Calculations on iridium palladium nickel silicide (IrPdNiSi₆) in #44 with PBEsol yield a formation energy of -0.5 eV/atom.
Calculations on La₄P₂S₃ in #187 with PBE yield a lattice constant a of 8.625 Å, a lattice constant c of 4.076 Å, a density of 4.514 g/cm³ and a mean distance to the nearest neighbour of 2.873 Å.